Simulation summary

DFT (r2SCAN) run on amorphous Ni50Zr50 with one Ni atom replaced by Ru, averaged over sites (remark: this method missed its lab check; a learned potential made the glass; only 1 site gave a value; sites were chosen for an easy hop of the host's atom) finished: activation energy of the vacancy hop relative to Ni's own (barrier difference less binding) = 0.09 eV
RPBE on r2SCAN geometries run on amorphous Ni60Nb40 with one Ni atom replaced by Mo, averaged over sites (remark: the same calculation in r2SCAN missed its lab check; a learned potential made the glass; only 1 site gave a value; sites were chosen for an easy hop of the host's atom) finished: activation energy of the vacancy hop relative to Ni's own (barrier difference less binding) = -0.09 eV
PBEsol on r2SCAN geometries run on amorphous Ni50Zr50 with one Ni atom replaced by Rh, averaged over sites (remark: the same calculation in r2SCAN missed its lab check; a learned potential made the glass; only 1 site gave a value; sites were chosen for an easy hop of the host's atom) finished: activation energy of the vacancy hop relative to Ni's own (barrier difference less binding) = -0.01 eV
RPBE on r2SCAN geometries run on amorphous Ni50Zr50 with one Ni atom replaced by Cu, averaged over sites (remark: the same calculation in r2SCAN missed its lab check; a learned potential made the glass; only 1 site gave a value; sites were chosen for an easy hop of the host's atom) finished: activation energy of the vacancy hop relative to Ni's own (barrier difference less binding) = -0.03 eV
DFT (r2SCAN) run on amorphous Ni55W45 with one Ni atom replaced by Rh, averaged over sites (remark: this method missed its lab check; a learned potential made the glass; some hops end in hardly any well; sites were chosen for an easy hop of the host's atom) finished: activation energy of the vacancy hop relative to Ni's own (barrier difference less binding) = -0.12 eV
RPBE on r2SCAN geometries run on amorphous Ni50Ta50 with one Ni atom replaced by Ir, averaged over sites (remark: the same calculation in r2SCAN missed its lab check; a learned potential made the glass; only 2 sites gave a value; sites were chosen for an easy hop of the host's atom) finished: activation energy of the vacancy hop relative to Ni's own (barrier difference less binding) = 0.01 eV
DFT (r2SCAN) run on amorphous Ni55W45 with one Ni atom replaced by Cu, averaged over sites (remark: this method missed its lab check; a learned potential made the glass; only 1 site gave a value; sites were chosen for an easy hop of the host's atom) finished: activation energy of the vacancy hop relative to Ni's own (barrier difference less binding) = 0.07 eV
PBEsol on r2SCAN geometries run on amorphous Ni50Ta50 with one Ni atom replaced by Rh, averaged over sites (remark: the same calculation in r2SCAN missed its lab check; a learned potential made the glass; only 2 sites gave a value; sites were chosen for an easy hop of the host's atom) finished: activation energy of the vacancy hop relative to Ni's own (barrier difference less binding) = -0.21 eV
RPBE on r2SCAN geometries run on amorphous Zr61Ni39 with one Ni atom replaced by Al, averaged over sites (remark: the same calculation in r2SCAN missed its lab check; a learned potential made the glass; some hops differ from the host atom's; only 2 sites gave a value; sites were chosen for an easy hop of the host's atom) finished: activation energy of the vacancy hop relative to Ni's own (barrier difference less binding) = 0.05 eV